Calculated properties

Q: What does MACE-MPA-0 (machine-learned potential) give for MgZnO2 (R-3m) (+1.6% biaxial strain in the (0001) plane)?
A: The volume is 10.1 Å³/atom.

Task: estimate the DFT-r2SCAN result for B2 RuSi (pressurized to 3 GPa).
Answer: volume 12.3 Å³/atom

Task: estimate the DFT-PBE result for LiIn3 (Pm-3m).
Answer: volume 24.1 Å³/atom

Q: What does DFT-r2SCAN give for HgGa2As2 (Cmmm)?
A: The volume is 20.8 Å³/atom.